Simulation summary

DFT-HSE06 run on MgS2 (space group Pnnm) finished: computed Eg (direct) = 3.127 eV
HSE06+D3(BJ) run on Hf₂H₄SeS₃ (space group Cm) finished: bulk elastic modulus = 21 GPa